| formula | space group | case | functional | RPA relative energy of the rutile structure [meV per atom] | abs(ΔE_RPA) relative to the rutile phase [meV per atom] |
|---|---|---|---|---|---|
| PbBr2 | Fm-3m | type: rutile | the RPA on a second structure type (on r²SCAN's orbitals) | 25 | 25 |
| beta-SrBr2 | Fm-3m | type: rutile | the RPA on a second structure type (on r²SCAN's orbitals) | 36 | 36 |